Computed values

Crystal	System	Functional	Remark	Result
S-adsorbed Ge(100) (θ = 12.5 S/nm², clean starting surface: p(2×2), buckled dimers)	reaction 1/2 S2(g) → S(surface), 1.28 nm² cell	rev-vdW-DF2//r2SCAN+rVV10	r2SCAN+rVV10 missed its lab check on metals; a rebuilt layer, which a real surface needn't reach	mean energy of reaction for building up this coverage from zero -1.45 eV; mean energy of reaction for raising the coverage from 9.4 per nm² to this value -1.11 eV
(2×1) O/W(110) surface (1/2 ML O in 3-fold hollows) with an additional 10.6 adsorbed F per nm²	reaction HF(g) → F(surface) + 1/2 H2(g), 1.13 nm² cell	RPBE//r2SCAN+rVV10	r2SCAN+rVV10 missed its lab check; a rebuilt layer, which a real surface needn't reach	mean energy of reaction for building up this coverage from zero -0.48 eV
reconstructed, F-bearing fluorinated wurtzite ZnO(10-10) after substitution of F for O (4.5 O sites per nm², 2 F per site)	reaction O(surface) + F2(g) → 2 F(surface) + 1/2 O2(g), 1.34 nm² cell	RPBE//r2SCAN+rVV10	not checked against measurements; a rebuilt layer, which a real surface needn't reach	mean energy of reaction for building up this coverage from zero -3.29 eV
initially bare Ru(10-10), after adsorbing 4.4 H per nm²	reaction 1/2 H2(g) → H(surface), 0.92 nm² cell	rev-vdW-DF2//r2SCAN+rVV10	r2SCAN+rVV10 missed its lab check; its electronic state is in doubt; r2SCAN+rVV10's magnetism here may be an artefact	mean energy of reaction for building up this coverage from zero -0.56 eV; mean energy of reaction for raising the coverage from 2.2 per nm² to this value -0.57 eV
1.9 Cl/nm² adsorbed on the initially bare 4H-SiC (11-20) surface	reaction HCl(g) → Cl(surface) + 1/2 H2(g), 1.07 nm² cell	HSE06//r2SCAN+rVV10	r2SCAN+rVV10 missed its lab check on metals	mean energy of reaction for building up this coverage from zero -1.15 eV
originally bare ZrN(100) in which 2.4 N per nm² were replaced by 3 F apiece	reaction N(surface) + 3 HF(g) → 3 F(surface) + NH3(g), 0.84 nm² cell	rev-vdW-DF2//r2SCAN+rVV10	not checked against measurements	mean energy of reaction for building up this coverage from zero -4.03 eV; mean energy of reaction for raising the coverage from 1.2 per nm² to this value -4.06 eV
GaN(10-10) with one NH2 on each top Ga and one H on each top N, after 1.0 NH2 per nm² are replaced by F	reaction NH2(surface) + 1/2 F2(g) → F(surface) + 1/2 N2(g) + H2(g), 0.99 nm² cell	HSE06//r2SCAN+rVV10	not checked against measurements	mean energy of reaction for building up this coverage from zero -2.80 eV
initially bare rutile SnO2(110), after replacing 1.6 O per nm² by S	reaction O(surface) + H2S(g) → S(surface) + H2O(g), 1.29 nm² cell	RPA@PBEsol//r2SCAN+rVV10	not checked against measurements; sensitive to the slab's thickness	mean energy of reaction for building up this coverage from zero -0.66 eV
initially bare Pd(111), after adsorbing 1.3 Br per nm²	reaction HBr(g) → Br(surface) + 1/2 H2(g), 0.79 nm² cell	r2SCAN+rVV10	this method missed its lab check; its electronic state is in doubt; r2SCAN+rVV10's magnetism here may be an artefact	mean energy of reaction for building up this coverage from zero -1.62 eV
N-adsorbed Rh(100) (θ = 10.5 N/nm², initially adsorbate-free surface)	reaction 1/2 N2(g) → N(surface), 1.15 nm² cell	r2SCAN+rVV10	this method missed its lab check; a rebuilt layer, which a real surface needn't reach; its electronic state is in doubt; r2SCAN+rVV10's magnetism here may be an artefact	mean energy of reaction for building up this coverage from zero -0.20 eV; mean energy of reaction for raising the coverage from 7.0 per nm² to this value 0.74 eV
11.8 F per nm² adsorbed on Ir(111) bearing a (2×2) quarter-monolayer of O in fcc hollows	reaction F(g) → F(surface), 1.02 nm² cell	r2SCAN+rVV10	this method missed its lab check; a rebuilt layer, which a real surface needn't reach; r2SCAN+rVV10's magnetism here may be an artefact	mean energy of reaction for building up this coverage from zero -3.17 eV
initially bare TiN(100), after adsorbing 16.8 S per nm²	reaction H2S(g) → S(surface) + H2(g), 0.71 nm² cell	RPBE//r2SCAN+rVV10	not checked against measurements; a rebuilt layer, which a real surface needn't reach; the slab may be too thin	mean energy of reaction for building up this coverage from zero 0.38 eV
rearranged form of bare monoclinic ZrO2(001), after replacing 0.9 O per nm² by S	reaction O(surface) + 1/2 S2(g) → S(surface) + 1/2 O2(g), 1.07 nm² cell	HSE06//r2SCAN+rVV10	not checked against measurements	mean energy of reaction for building up this coverage from zero 1.42 eV
tetragonal SrTiO3(001) in a reconstructed, hydroxylated SrO-terminated form with OH shared between two Sr and lattice OH, after Br substitution of 0.8 OH nm⁻²	reaction OH(surface) + HBr(g) → Br(surface) + H2O(g), 1.21 nm² cell	HSE06//r2SCAN+rVV10	not checked against measurements	mean energy of reaction for building up this coverage from zero -1.28 eV
initially clean GaAs(110) after adsorption of 13.3 Cl atoms per nm²	reaction HCl(g) → Cl(surface) + 1/2 H2(g), 1.35 nm² cell	rev-vdW-DF2//r2SCAN+rVV10	r2SCAN+rVV10 missed its lab check on metals; a rebuilt layer, which a real surface needn't reach	mean energy of reaction for building up this coverage from zero -0.66 eV
initially clean α-Al2O3(1-102) surface with 4.1 O atoms per nm² each replaced by 2 Cl	reaction O(surface) + Cl2(g) → 2 Cl(surface) + 1/2 O2(g), 1.22 nm² cell	RPBE//r2SCAN+rVV10	not checked against measurements; a rebuilt layer, which a real surface needn't reach	mean energy of reaction for building up this coverage from zero -0.25 eV
F-covered α-quartz SiO2(0001) (9.7 F nm⁻²) with 2.8 HF nm⁻² adsorbed	reaction HF(g) → HF(surface, split or whole), 1.44 nm² cell	RPBE//r2SCAN+rVV10	not checked against measurements; a rebuilt layer, which a real surface needn't reach	mean energy of reaction for building up this coverage from zero -0.32 eV; mean energy of reaction for raising the coverage from 1.4 per nm² to this value -0.35 eV
N-adsorbed Si(100) (θ = 3.4 N/nm², clean starting surface: p(2×2), buckled dimers)	reaction NH3(g) → N(surface) + 3/2 H2(g), 1.18 nm² cell	r2SCAN+rVV10	this method missed its lab check on metals; a rebuilt layer, which a real surface needn't reach	mean energy of reaction for building up this coverage from zero -0.45 eV
fluorinated monoclinic HfO2(001) surface bearing 7.6 bridging F/nm², after 2.8 O/nm² were each substituted by 2 F	reaction O(surface) + 2 HF(g) → 2 F(surface) + H2O(g), 1.05 nm² cell	rev-vdW-DF2//r2SCAN+rVV10	not checked against measurements; a rebuilt layer, which a real surface needn't reach; the starting surface has a lower form	mean energy of reaction for building up this coverage from zero -1.63 eV; mean energy of reaction for raising the coverage from 1.9 per nm² to this value -1.49 eV
N-adsorbed Mo(211) (θ = 12.4 N/nm², initially adsorbate-free surface)	reaction N(g) → N(surface), 0.97 nm² cell	rev-vdW-DF2//r2SCAN+rVV10	r2SCAN+rVV10 missed its lab check; a rebuilt layer, which a real surface needn't reach; r2SCAN+rVV10's magnetism here may be an artefact	mean energy of reaction for building up this coverage from zero -6.66 eV
initially clean HfN(100) after adsorption of 14.7 F atoms per nm²	reaction F(g) → F(surface), 0.81 nm² cell	rev-vdW-DF2//r2SCAN+rVV10	not checked against measurements; a rebuilt layer, which a real surface needn't reach; r2SCAN+rVV10's magnetism here may be an artefact	mean energy of reaction for building up this coverage from zero -5.82 eV
initially bare Ag(100), after adsorbing 18.1 O per nm²	reaction H2O(g) → O(surface) + H2(g), 1.33 nm² cell	RPBE//r2SCAN+rVV10	r2SCAN+rVV10 missed its lab check; a rebuilt layer, which a real surface needn't reach; the slab may be too thin	mean energy of reaction for building up this coverage from zero 2.33 eV
I-adsorbed Nb(110) (θ = 3.3 I/nm², initially adsorbate-free surface)	reaction HI(g) → I(surface) + 1/2 H2(g), 0.92 nm² cell	RPBE//r2SCAN+rVV10	r2SCAN+rVV10 missed its lab check	mean energy of reaction for building up this coverage from zero -2.38 eV
HCl-covered Cu2O(111) (0.8 HCl/nm², initially bare)	reaction HCl(g) → HCl(surface, split or whole), 1.24 nm² cell	rev-vdW-DF2//r2SCAN+rVV10	not checked against measurements; a rebuilt layer, which a real surface needn't reach; its electronic state is in doubt	mean energy of reaction for building up this coverage from zero -2.12 eV
β-Si3N4(10-10) with 4.5 NH2 and 4.5 NH per nm², after replacing 1.5 NH2 per nm² by Cl	reaction NH2(surface) + 1/2 Cl2(g) → Cl(surface) + 1/2 N2(g) + H2(g), 1.32 nm² cell	HSE06//r2SCAN+rVV10	not checked against measurements	mean energy of reaction for building up this coverage from zero -0.17 eV
initially bare diamond(100), with symmetric dimers (2×1), after adsorbing 7.9 HF per nm²	reaction HF(g) → HF(surface, split or whole), 1.01 nm² cell	r2SCAN+rVV10	this method missed its lab check on metals; r2SCAN+rVV10's magnetism here may be an artefact	mean energy of reaction for building up this coverage from zero -3.29 eV; mean energy of reaction for raising the coverage from 4.0 per nm² to this value -3.28 eV
O-covered cubic TaN(100) at a coverage of 7.8 O atoms/nm², starting from the clean surface	reaction O(g) → O(surface), 0.77 nm² cell	r2SCAN+rVV10	not checked against measurements; a rebuilt layer, which a real surface needn't reach; r2SCAN+rVV10's magnetism here may be an artefact; the starting surface has a lower form	mean energy of reaction for building up this coverage from zero -7.24 eV
HCl-covered InP(110) (8.2 HCl/nm², initially bare)	reaction HCl(g) → HCl(surface, split or whole), 1.47 nm² cell	r2SCAN+rVV10	this method missed its lab check on metals; a rebuilt layer, which a real surface needn't reach	mean energy of reaction for raising the coverage from 6.1 per nm² to this value -0.82 eV
HBr/a-InGaZnO4 (coverage 7.7 nm⁻², clean starting surface)	reaction HBr(g) → HBr(surface, split or whole), 1.16 nm² cell	RPBE//r2SCAN+rVV10	not checked against measurements; a rebuilt layer, which a real surface needn't reach; one patch of a glass that a learned potential made	mean energy of reaction for raising the coverage from 6.0 per nm² to this value -1.01 eV
hydroxylated bixbyite Y2O3(111) (3.1 bridging OH nm⁻²) after exchange of 3.1 OH nm⁻² for Br	reaction OH(surface) + HBr(g) → Br(surface) + H2O(g), 1.94 nm² cell	r2SCAN+rVV10	not checked against measurements	mean energy of reaction for building up this coverage from zero -0.77 eV; mean energy of reaction for raising the coverage from 2.1 per nm² to this value -0.26 eV
initially bare rutile GeO2(110), after replacing 1.9 O per nm² by 2 F each	reaction O(surface) + F2(g) → 2 F(surface) + 1/2 O2(g), 1.07 nm² cell	rev-vdW-DF2//r2SCAN+rVV10	not checked against measurements; sensitive to the slab's thickness	mean energy of reaction for building up this coverage from zero -4.34 eV